First-principles data

Calculations on the tungsten(VI) oxide(0 0 1) surface [P21/c] with r²SCAN+U yield a specific surface energy of 0.43 J/m2.
Calculations on the Pd3NaH4(1 0 0) surface [Pbam] with r2SCAN (remark: perhaps lowered by a distortion) yield a specific surface energy of 0.74 J/m2.
Calculations on the Ga2AgLiSe4(1 1 0) surface [I-4] with r2SCAN yield a specific surface energy of 0.41 J/m2.
With r2SCAN, we obtain for the Sn3Ca9N2(0001) surface [P-3m1] a specific surface energy of 0.62 J/m2.
With r2SCAN, we obtain for the (111) surface of ScPtAs [F-43m] a specific surface energy of 1.58 J/m2.
Calculations on the CoYN(1 0 2) surface [P42/mmc] with r2SCAN yield a specific surface energy of 1.56 J/m2.
With r2SCAN, we obtain for the Sn4GePI(0 1 3) surface [Fdd2] (remark: may be polar) a specific surface energy of 0.39 J/m2.
Calculations on the TiAl3-type Pt3Ta(0 0 1) surface with r2SCAN yield a specific surface energy of 2.08 J/m2.